First-principles data

Calculations on Sr₂CaO₃ [P3̄m1] (partner: Ag(001)) with r²SCAN+rVV10 yield a Wad on Ag(001) (r²SCAN+rVV10) of 0.68 J m-2.

With r²SCAN+rVV10, we obtain for Cs2Mg3H8 [C2/m] a Wad on Ag(001) (r²SCAN+rVV10) of 0.52 J m-2, an interfacial energy γ with the silver (001) surface calculated using r2SCAN+rVV10 of 1.02 J m-2 and a r2SCAN+rVV10 wetting ratio with Ag(001) of 0.20.